DFT results

crystal  system  functional  remark  only stable charge state within the gap of amorphous InGaZn4O7 [e]
aluminum on the zinc site near the interface of a-HfO2 on a-InGaZn4O7  at a depth of 2.3 Å in amorphous InGaZn4O7 from interface 1  HISS  one site in one model; shallow levels aren't counted  1
interstitial hydrogen near the interface between amorphous Al2O3 and the underlying amorphous InGaZn4O7  1.1 Å deep in the amorphous Al2O3 measured from interface #1, number of bonds: 1 to O for charge +1 e, 1 to Ga and 1 to Zn for charge -1 e  HISS  one site in one model; shallow levels aren't counted  1